Calculated properties

| Crystal | Symmetry | Case | Functional | Average outward movement of the atoms coordinating the defect site [Å] | Maximum atomic displacement in the host lattice [Å] |
|---|---|---|---|---|---|
| CuZnO2 | P3m1, #156 | V_Zn[0] center, supercell size: 36 atoms | GGA-PBEsol | 0.210 | 0.398 |
| IrCuAl4 | I422 | neutral Cu vacancy, 24-atom cell | GGA-PBEsol | -0.037 | 0.045 |
| TaNbMo2Al12 | Pmmm, #47 | V_Al[0] center (site 2 of 6), supercell size: 32 atoms | r2SCAN meta-GGA | -0.043 | 0.092 |
| SrCaSTe | R3m, #160 | Sr_Ca[0] center, supercell size: 28 atoms | GGA-PBE | 0.070 | 0.075 |